Within r2SCAN+rVV10, adsorbed HfCl4 on clean IrO2(110) (coverage 0.83 per nm², intact) (remark: partly dissociated, with a bond stretched by over 18%; the thin slab distorts; at best metastable, as a reacted form is lower in r2SCAN+rVV10) is found to have a minimum Cl-Ir distance between adsorbate Cl and surface Ir of 2.33 Å, a minimum Hf-O distance between adsorbate Hf and surface O of 2.08 Å and a largest change in Hf-Cl bond length on adsorption of 0.485 Å.

adsorbed Cl atom on the bare (111) surface of iridium (coverage 0.98 per nm²) was studied in vdW-DF2, where its minimum Cl-Ir distance between adsorbate Cl and surface Ir equals 2.62 Å.